Simulation summary

Compound, Case, Functional, Remark, Result
"SiOCH, modeled as methylated amorphous SiO2 with 2.8 Si-CH3 and 1.4 OH per nm²", "trihydrido(trimethylamine)aluminium adsorbed, 1.45 nm² surface unit cell, gas-phase pressure of 10 Pa", transition-state theory on optB88-vdW//r2SCAN+rVV10, not checked against measurements; one patch of a glass that a learned potential made; the slab may have a lower form, "log10 of the equilibrium fractional coverage of the molecular (non-dissociated) precursor state at 250 °C, ignoring its reactions -4.1"
"amorphous Si3N4 film surface with NH2 and NH site densities of 4.3 and 4.3 nm⁻², respectively", "trichloro(cyclopentadienyl)hafnium adsorbed on a full inhibitor layer of acetic acid (bound by AcOH + NH2* → C2H3O2* + NH3; 4.3 per nm²), less one molecule per cell,, 1.16 nm² surface unit cell, gas-phase pressure of 10 Pa", transition-state theory on rev-vdW-DF2//r2SCAN+rVV10, not checked against measurements; one patch of a glass that a learned potential made; the slab has a lower form; with estimated vibrations, "log10 of the equilibrium fractional coverage of the molecular (non-dissociated) precursor state at 250 °C, ignoring its reactions -4.1"
"wurtzite-structure (B4) CoO(0001) with 5.7 bridging OH per nm², standing in for the native oxide of cobalt", "H2 adsorbed on a full inhibitor layer of acetylacetone (enol) (bound by Hacac + OH* → C5H7O2* + H2O; 2.8 per nm²), 1.40 nm² surface unit cell, gas-phase pressure of 10 Pa", transition-state theory on rev-vdW-DF2//r2SCAN+rVV10, r2SCAN+rVV10 missed its lab check on layers' densities and losses; this method nearly closes the oxide's gap, "log10 of the equilibrium fractional coverage of the molecular (non-dissociated) precursor state at 250 °C, ignoring its reactions -8.2"
clean tungsten (110) surface, "dichlorobis(cyclopentadienyl)hafnium adsorbed on a full inhibitor layer of aniline (bound by aniline → C6H6N* + ½ H2; 2.0 per nm²), 1.48 nm² surface unit cell, gas-phase pressure of 10 Pa", transition-state theory on rev-vdW-DF2//r2SCAN+rVV10, not checked against measurements; with estimated vibrations, "log10 of the equilibrium fractional coverage of the molecular (non-dissociated) precursor state at 250 °C, ignoring its reactions -5.8"
clean ruthenium (0001) surface, "tricarbonyl(trimethylenemethane)ruthenium adsorbed on a full inhibitor layer of butylamine (bound by BuNH2 → C4H10N* + ½ H2; 2.5 per nm²), less one molecule per cell,, 1.57 nm² surface unit cell, gas-phase pressure of 10 Pa", transition-state theory on r2SCAN+rVV10, not checked against measurements; with estimated vibrations, "log10 of the equilibrium fractional coverage of the molecular (non-dissociated) precursor state at 250 °C, ignoring its reactions 0.0"
amorphous MoO3 with 4.1 OH per nm² (a model of molybdenum's native oxide), "(benzene)(1,3-cyclohexadiene)ruthenium adsorbed, 1.46 nm² cell, gas at 10 Pa", transition-state theory on HSE06-D3(BJ)//r2SCAN+rVV10, not checked against measurements; one patch of a glass that a learned potential made, "log10 of the equilibrium fractional coverage of the molecular (non-dissociated) precursor state at 250 °C, ignoring its reactions -0.3"
a-HfO2 with a surface OH coverage of 6.7 per nm², "tricarbonyl(trimethylenemethane)ruthenium adsorbed on a full inhibitor layer of aniline (bound by aniline + OH* → C6H6N* + H2O; 4.2 per nm²), less one molecule per cell,, 1.19 nm² surface unit cell, gas-phase pressure of 10 Pa", transition-state theory on optB88-vdW//r2SCAN+rVV10, not checked against measurements; one patch of a glass that a learned potential made; with estimated vibrations, "log10 of the equilibrium fractional coverage of the molecular (non-dissociated) precursor state at 250 °C, ignoring its reactions -7.7"
bare TiSi2(001) in the C54 phase, "MoCl5 adsorbed on a full inhibitor layer of acetylacetone (enol) (bound by Hacac → C5H7O2* + H*; 2.6 per nm²), less one molecule per cell,, 1.57 nm² surface unit cell, gas-phase pressure of 10 Pa", transition-state theory on optB88-vdW//r2SCAN+rVV10, not checked against measurements; the slab has a lower form; with estimated vibrations, "log10 of the equilibrium fractional coverage of the molecular (non-dissociated) precursor state at 400 °C, ignoring its reactions 0.0"
clean germanium (100) surface with p(2×2) ordering of buckled dimers, "Ge2H6 adsorbed, 1.28 nm² surface unit cell, gas-phase pressure of 10 Pa", transition-state theory on r2SCAN+rVV10, -, "log10 of the equilibrium fractional coverage of the molecular (non-dissociated) precursor state at 250 °C, ignoring its reactions -6.6"
clean molybdenum (110) surface, "bis(tert-butylimido)bis(dimethylamido)molybdenum adsorbed on a full inhibitor layer of butanethiol (bound by BuSH → C4H9S* + ½ H2; 5.9 per nm²), 1.54 nm² surface unit cell, gas-phase pressure of 10 Pa", transition-state theory on optB88-vdW//r2SCAN+rVV10, not checked against measurements; with estimated vibrations, "log10 of the equilibrium fractional coverage of the molecular (non-dissociated) precursor state at 250 °C, ignoring its reactions -7.9"
bare TiN(100) slab, "tricarbonyl(2,3-dimethylbutadiene)ruthenium adsorbed on a full inhibitor layer of ethanol (bound by EtOH → C2H5O* + ½ H2; 6.7 per nm²), less one molecule per cell,, 1.78 nm² surface unit cell, gas-phase pressure of 10 Pa", transition-state theory on r2SCAN+rVV10, not checked against measurements; its electronic state is in doubt; with estimated vibrations, "log10 of the equilibrium fractional coverage of the molecular (non-dissociated) precursor state at 250 °C, ignoring its reactions -9.3"
chlorine-passivated Si0.5Ge0.5(100)-(2×1) surface with a single Cl on every dimer atom, "SiH2Cl2 adsorbed, 1.22 nm² surface unit cell, gas-phase pressure of 10 Pa", transition-state theory on HSE06-D3(BJ)//r2SCAN+rVV10, not checked against measurements; one random arrangement of the alloy, "log10 of the equilibrium fractional coverage of the molecular (non-dissociated) precursor state at 250 °C, ignoring its reactions -9.3"
clean copper (111) surface, "bis(cyclopentadienyl)cobalt adsorbed on a full inhibitor layer of acetylacetone (enol) (bound by Hacac → C5H7O2* + ½ H2; 2.7 per nm²), less one molecule per cell,, 1.48 nm² surface unit cell, gas-phase pressure of 10 Pa", transition-state theory on r2SCAN+rVV10, not checked against measurements; with estimated vibrations, "log10 of the equilibrium fractional coverage of the molecular (non-dissociated) precursor state at 250 °C, ignoring its reactions -3.1"
a-Al2O3 with a surface OH coverage of 7.2 per nm², "SiH2Cl2 adsorbed, 1.11 nm² surface unit cell, gas-phase pressure of 10 Pa", transition-state theory on r2SCAN+rVV10, not checked against measurements; includes a surface proton's move; one patch of a glass that a learned potential made; the slab has a lower form, "log10 of the equilibrium fractional coverage of the molecular (non-dissociated) precursor state at 250 °C, ignoring its reactions -3.8"
hydroxylated m-ZrO2(-111) slab carrying 4.5 bridging OH per nm², "tetrakis(dimethylamido)hafnium adsorbed on a full inhibitor layer of (dimethylamino)trimethylsilane (bound by SiMe3(NMe2) + H* → SiC3H9* + C2H7N; 3.0 per nm²), 1.33 nm² surface unit cell, gas-phase pressure of 10 Pa", transition-state theory on HSE06-D3(BJ)//r2SCAN+rVV10, not checked against measurements; with estimated vibrations, "log10 of the equilibrium fractional coverage of the molecular (non-dissociated) precursor state at 250 °C, ignoring its reactions -8.6"
clean platinum (111) surface, "MoO2Cl2 adsorbed on a full inhibitor layer of acetylacetone (enol) (bound by Hacac → C5H7O2* + ½ H2; 2.4 per nm²), less one molecule per cell,, 1.67 nm² surface unit cell, gas-phase pressure of 10 Pa", transition-state theory on optB88-vdW//r2SCAN+rVV10, not checked against measurements; with estimated vibrations, "log10 of the equilibrium fractional coverage of the molecular (non-dissociated) precursor state at 400 °C, ignoring its reactions -1.8"